Calculated properties

crystal; experimental value; theory; remark; result
junction between ZnO and Zn0.6875Mg0.3125O on Cd0.125Zn0.875O(0001); -; HSE06 with spin–orbit coupling; -; "Ec(Mg0.3125Zn0.6875O) - Ec(ZnO) 0.400 eV; calculated Eg(ZnO) 2.48 eV; calculated Eg(Mg0.3125Zn0.6875O) 3.15 eV"
Al0.5Ga0.5N/In0.25Al0.625Ga0.125N on GaN(10−10); -; HSE06 with spin–orbit coupling; -; "Ec(In0.25Al0.625Ga0.125N) - Ec(Al0.5Ga0.5N) -0.529 eV; calculated Eg(Al0.5Ga0.5N) 3.98 eV; calculated Eg(In0.25Al0.625Ga0.125N) 3.35 eV"
ZnTe/CdSe on ZnTe(001); "the interface of ZnTe with CdSe: conduction band offset = 1.35 eV (ZnTe's edge is the higher, film); the interface of ZnTe with CdSe (zincblende): valence band offset = 0.64 eV (in size, film, type II alignment, x-ray photoelectron spectroscopy)"; HSE06 with spin–orbit coupling; -; "Ec(CdSe) - Ec(ZnTe) -1.38 eV; Ev(ZnTe) - Ev(CdSe) 0.770 eV; calculated Eg(ZnTe) 1.99 eV; calculated Eg(CdSe) 1.38 eV"
Sr0.5Pb0.5HfO3/SrHfO3 on Sr0.5Pb0.5HfO3(001); -; a dielectric-dependent hybrid with spin–orbit coupling; this method failed a lab check: barrier for electrons; Ec(SrHfO3) - Ec(Sr0.5Pb0.5HfO3) 0.953 eV
junction between Si and Ge0.96875Si0.03125 on Ge(001); -; HSE06 with spin–orbit coupling; -; "Ec(Si0.03125Ge0.96875) - Ec(Si) 0.767 eV; Ev(Si) - Ev(Si0.03125Ge0.96875) -0.503 eV; calculated Eg(Si) 0.469 eV; calculated Eg(Si0.03125Ge0.96875) 0.733 eV"
junction between GaSb0.375As0.625 and Hg0.3125Cd0.1875Mg0.5S0.3125Se0.6875 on Hg0.1875Cd0.8125S(110); -; HSE06 with spin–orbit coupling; this method failed a lab check: barrier for electrons; Ec(Hg0.3125Cd0.1875Mg0.5S0.3125Se0.6875) - Ec(GaAs0.625Sb0.375) -0.222 eV
junction between Mg0.9375Hg0.0625S and Zn0.8125Cd0.125Mg0.0625S0.375Se0.4375Te0.1875 on Zn0.375Cd0.625S(001); -; HSE06 with spin–orbit coupling; -; "Ec(Zn0.8125Cd0.125Mg0.0625S0.375Se0.4375Te0.1875) - Ec(Hg0.0625Mg0.9375S) -0.211 eV; Ev(Hg0.0625Mg0.9375S) - Ev(Zn0.8125Cd0.125Mg0.0625S0.375Se0.4375Te0.1875) -1.57 eV; calculated Eg(Hg0.0625Mg0.9375S) 3.80 eV; calculated Eg(Zn0.8125Cd0.125Mg0.0625S0.375Se0.4375Te0.1875) 2.01 eV"
junction between β-Ga1.75In0.25O3 and β-Al0.75In0.5Ga0.75O3 on β-Ga1.75In0.25O3(010); -; a dielectric-dependent hybrid with spin–orbit coupling; -; "Ec(β-Al0.75In0.5Ga0.75O3) - Ec(β-Ga1.75In0.25O3) 0.240 eV; calculated Eg(β-Ga1.75In0.25O3) 4.75 eV; calculated Eg(β-Al0.75In0.5Ga0.75O3) 4.94 eV"
junction between In0.25Ga0.75As0.5625P0.4375 and Ga0.8125Al0.1875As on GaAs(001); -; HSE06 with spin–orbit coupling; -; "Ec(Al0.1875Ga0.8125As) - Ec(In0.25Ga0.75As0.5625P0.4375) 0.109 eV; Ev(In0.25Ga0.75As0.5625P0.4375) - Ev(Al0.1875Ga0.8125As) -0.0456 eV; calculated Eg(In0.25Ga0.75As0.5625P0.4375) 1.47 eV; calculated Eg(Al0.1875Ga0.8125As) 1.53 eV"
In0.25Ga0.75As/Al0.1875Ga0.8125As on GaAs(001); -; HSE06 with spin–orbit coupling; -; "Ec(Al0.1875Ga0.8125As) - Ec(In0.25Ga0.75As) 0.365 eV; Ev(In0.25Ga0.75As) - Ev(Al0.1875Ga0.8125As) 0.219 eV; calculated Eg(In0.25Ga0.75As) 0.950 eV; calculated Eg(Al0.1875Ga0.8125As) 1.53 eV"
junction between β-Ga2O3 and β-AlGa0.5In0.5O3 on β-In0.25Ga1.75O3(001); -; a dielectric-dependent hybrid with spin–orbit coupling; -; "Ec(β-AlGa0.5In0.5O3) - Ec(β-Ga2O3) 0.235 eV; calculated Eg(β-Ga2O3) 4.80 eV; calculated Eg(β-AlGa0.5In0.5O3) 5.10 eV"
junction between Sr0.5Pb0.5Ti0.5Ge0.5O3 and YSc0.5Ga0.5O3 on SrTiO3(001); -; a dielectric-dependent hybrid with spin–orbit coupling; this method failed a lab check: barrier for electrons; Ec(YGa0.5Sc0.5O3) - Ec(Sr0.5Pb0.5Ti0.5Ge0.5O3) 2.35 eV
junction between Sn0.0625Si0.9375 and Ge0.75Si0.25 on Ge(001); -; HSE06 with spin–orbit coupling; -; "Ec(Si0.25Ge0.75) - Ec(Si0.9375Sn0.0625) 0.552 eV; Ev(Si0.9375Sn0.0625) - Ev(Si0.25Ge0.75) -0.309 eV; calculated Eg(Si0.9375Sn0.0625) 0.545 eV; calculated Eg(Si0.25Ge0.75) 0.788 eV"
In0.625Ga0.375P0.625Sb0.375/Cd0.8125Mg0.1875S on AlAs0.5625Sb0.4375(110); -; HSE06 with spin–orbit coupling; this method failed a lab check: barrier for electrons; Ec(Cd0.8125Mg0.1875S) - Ec(In0.625Ga0.375P0.625Sb0.375) -0.225 eV
Zn0.4375Cd0.5625Se/Cd0.6875Mg0.3125S0.1875Se0.8125 on Zn0.625Cd0.375Se(001); -; HSE06 with spin–orbit coupling; -; "Ec(Cd0.6875Mg0.3125S0.1875Se0.8125) - Ec(Zn0.4375Cd0.5625Se) 0.0808 eV; Ev(Zn0.4375Cd0.5625Se) - Ev(Cd0.6875Mg0.3125S0.1875Se0.8125) 0.247 eV; calculated Eg(Zn0.4375Cd0.5625Se) 1.67 eV; calculated Eg(Cd0.6875Mg0.3125S0.1875Se0.8125) 2.00 eV"
junction between GaSb and Ga0.625In0.375Sb on Ga0.625In0.375Sb(110); -; HSE06 with spin–orbit coupling; -; "Ec(In0.375Ga0.625Sb) - Ec(GaSb) 0.0598 eV; Ev(GaSb) - Ev(In0.375Ga0.625Sb) 0.0610 eV; calculated Eg(GaSb) 0.139 eV; calculated Eg(In0.375Ga0.625Sb) 0.260 eV"
junction between Ga0.9375Al0.0625P and GaSb0.25P0.75 on Ga0.9375Al0.0625P(001); -; HSE06 with spin–orbit coupling; -; "Ec(GaP0.75Sb0.25) - Ec(Al0.0625Ga0.9375P) -0.161 eV; Ev(Al0.0625Ga0.9375P) - Ev(GaP0.75Sb0.25) -0.810 eV; calculated Eg(Al0.0625Ga0.9375P) 2.23 eV; calculated Eg(GaP0.75Sb0.25) 1.26 eV"
junction between In0.8125Ga0.1875As0.3125P0.6875 and In0.8125Ga0.1875As0.5P0.5 on InP(001); -; HSE06 with spin–orbit coupling; -; "Ec(In0.8125Ga0.1875As0.5P0.5) - Ec(In0.8125Ga0.1875As0.3125P0.6875) -0.0673 eV; Ev(In0.8125Ga0.1875As0.3125P0.6875) - Ev(In0.8125Ga0.1875As0.5P0.5) -0.0917 eV; calculated Eg(In0.8125Ga0.1875As0.3125P0.6875) 1.10 eV; calculated Eg(In0.8125Ga0.1875As0.5P0.5) 0.938 eV"
junction between Ge0.34375Si0.65625 and Si on Si(001); -; HSE06 with spin–orbit coupling; -; "Ec(Si) - Ec(Si0.65625Ge0.34375) -0.112 eV; Ev(Si0.65625Ge0.34375) - Ev(Si) 0.359 eV; calculated Eg(Si0.65625Ge0.34375) 0.875 eV; calculated Eg(Si) 1.12 eV"
CdS/InAs0.625P0.375 on InAs0.5625P0.4375(110); -; HSE06 with spin–orbit coupling; this method failed a lab check: barrier for electrons; Ec(InAs0.625P0.375) - Ec(CdS) -0.0810 eV
junction between Cd0.125Zn0.875Se and Zn0.75Mg0.25Se0.6875Te0.3125 on Cd0.125Zn0.875Se(001); -; HSE06 with spin–orbit coupling; -; "Ec(Zn0.75Mg0.25Se0.6875Te0.3125) - Ec(Zn0.875Cd0.125Se) 0.245 eV; Ev(Zn0.875Cd0.125Se) - Ev(Zn0.75Mg0.25Se0.6875Te0.3125) -0.394 eV; calculated Eg(Zn0.875Cd0.125Se) 2.14 eV; calculated Eg(Zn0.75Mg0.25Se0.6875Te0.3125) 1.99 eV"
junction between Al0.75In0.25P and GaSb0.1875As0.8125 on GaAs(001); -; HSE06 with spin–orbit coupling; -; "Ec(GaAs0.8125Sb0.1875) - Ec(In0.25Al0.75P) 0.0762 eV; Ev(In0.25Al0.75P) - Ev(GaAs0.8125Sb0.1875) -1.14 eV; calculated Eg(In0.25Al0.75P) 2.05 eV; calculated Eg(GaAs0.8125Sb0.1875) 0.989 eV"
junction between Ge and Al0.0625Ga0.9375As0.375P0.625 on GaAs(110); -; HSE06 with spin–orbit coupling; this method failed a lab check: barrier for electrons; Ec(Al0.0625Ga0.9375As0.375P0.625) - Ec(Ge) 0.197 eV
junction between Ge0.4375Si0.5625 and Ge0.0625Si0.9375 on Si0.625Ge0.375(001); -; HSE06 with spin–orbit coupling; -; "Ec(Si0.9375Ge0.0625) - Ec(Si0.5625Ge0.4375) -0.334 eV; Ev(Si0.5625Ge0.4375) - Ev(Si0.9375Ge0.0625) 0.236 eV; calculated Eg(Si0.5625Ge0.4375) 0.991 eV; calculated Eg(Si0.9375Ge0.0625) 0.892 eV"
junction between Ga0.1875In0.8125P and AlAs on GaAs(001); -; HSE06 with spin–orbit coupling; -; "Ec(AlAs) - Ec(In0.8125Ga0.1875P) 0.217 eV; Ev(In0.8125Ga0.1875P) - Ev(AlAs) 0.191 eV; calculated Eg(In0.8125Ga0.1875P) 1.56 eV; calculated Eg(AlAs) 1.97 eV"
junction between Ga0.3125In0.6875As and In0.8125Al0.1875As0.1875P0.8125 on InP(001); -; HSE06 with spin–orbit coupling; -; "Ec(In0.8125Al0.1875As0.1875P0.8125) - Ec(In0.6875Ga0.3125As) 0.575 eV; Ev(In0.6875Ga0.3125As) - Ev(In0.8125Al0.1875As0.1875P0.8125) 0.467 eV; calculated Eg(In0.6875Ga0.3125As) 0.477 eV; calculated Eg(In0.8125Al0.1875As0.1875P0.8125) 1.52 eV"
junction between β-AlGaO3 and β-Ga2O3 on β-Al0.75Ga1.25O3(001); -; a dielectric-dependent hybrid with spin–orbit coupling; -; "Ec(β-Ga2O3) - Ec(β-AlGaO3) -0.967 eV; calculated Eg(β-AlGaO3) 6.28 eV; calculated Eg(β-Ga2O3) 5.21 eV"
Zn0.5Cd0.5Se/Cd0.625Mg0.375S on Zn0.75Cd0.25Se(001); -; HSE06 with spin–orbit coupling; -; "Ec(Cd0.625Mg0.375S) - Ec(Zn0.5Cd0.5Se) 0.189 eV; Ev(Zn0.5Cd0.5Se) - Ev(Cd0.625Mg0.375S) 0.929 eV; calculated Eg(Zn0.5Cd0.5Se) 1.73 eV; calculated Eg(Cd0.625Mg0.375S) 2.85 eV"
junction between Sr0.5Ba0.5HfO3 and KNb0.5Ta0.5O3 on SrSnO3(001); -; a dielectric-dependent hybrid with spin–orbit coupling; this method failed a lab check: barrier for electrons; Ec(KTa0.5Nb0.5O3) - Ec(Ba0.5Sr0.5HfO3) -2.39 eV
junction between Al0.3125Ga0.6875As0.6875Sb0.3125 and Ga0.25In0.75As on InP(001); -; HSE06 with spin–orbit coupling; -; "Ec(In0.75Ga0.25As) - Ec(Al0.3125Ga0.6875As0.6875Sb0.3125) -0.738 eV; Ev(Al0.3125Ga0.6875As0.6875Sb0.3125) - Ev(In0.75Ga0.25As) 0.125 eV; calculated Eg(Al0.3125Ga0.6875As0.6875Sb0.3125) 1.06 eV; calculated Eg(In0.75Ga0.25As) 0.448 eV"
junction between AlN and Ga0.4375Al0.5625N on AlN(0001); -; HSE06 with spin–orbit coupling; -; "Ec(Al0.5625Ga0.4375N) - Ec(AlN) -0.743 eV; calculated Eg(AlN) 5.64 eV; calculated Eg(Al0.5625Ga0.4375N) 4.54 eV"
junction between Ge0.03125Si0.96875 and Ge0.875Si0.125 on Si(001); -; HSE06 with spin–orbit coupling; -; "Ec(Si0.125Ge0.875) - Ec(Si0.96875Ge0.03125) 0.322 eV; Ev(Si0.96875Ge0.03125) - Ev(Si0.125Ge0.875) -0.885 eV; calculated Eg(Si0.96875Ge0.03125) 1.10 eV; calculated Eg(Si0.125Ge0.875) 0.534 eV"